Calculated properties

BiCuO$_3$, (100)-oriented slab, roughly 10 angstroms thick, using the ordered phase's crystallographic axes | HSE12 (remark: doubtful: this k-mesh is coarse for a metal) | work function 5.66 eV
RhGa4 in P-421c, (001) surface, 6.5 Å film | HSE12 | work function 4.50 eV
tetragonal Zn$_4$Cu$_5$Ag in P4/mmm, (101) face, film 5.7 angstroms in thickness | DFT-LDA | work function 4.55 eV
monoclinic Zr$_2$Hf$_2$S$_5$Te$_3$ in Pm, free-standing 2D crystal, 2-layer slab | r2SCAN+D3(BJ)-ATM | work function 5.11 eV
monoclinic SnVS$_4$ in P2$_1$/c, (001) face, film 9.3 angstroms in thickness | vdW-DF-cx | work function 4.85 eV
orthorhombic Al$_3$Pd in Pnma, (100) face, film 6.7 angstroms in thickness | DFT (PBEsol) | work function 4.13 eV
cubic ZnNiCoTi in F$\bar{4}$3m, (110) face, film 10.2 angstroms in thickness | OFR2 | work function 4.46 eV
L12 Rh$_3$Sc, (311) face, film 7.0 angstroms in thickness | vdW-DF2 | work function 4.56 eV